Simulation summary

a-InGaZnO (In:Ga:Zn = 3:2:1), O atom (bonded to 4 In; 3.20 Å from the defect) at an O vacancy holding two H (charge +2; as one H on metal and a hydroxyl; the missing O was bonded to 2 In and 1 Ga; nearest metals In at 2.0 Å, In at 2.1 Å, Ga at 2.8 Å, Ga at 3.0 Å and Ga at 3.4 Å)
functional: DFT-r2SCAN
remark: such values missed their lab check; a learned potential made the glass; the sign means little, as η is near 1
¹⁷O quadrupolar coupling constant C_Q: -1.02 MHz
EFG asymmetry parameter η: 0.99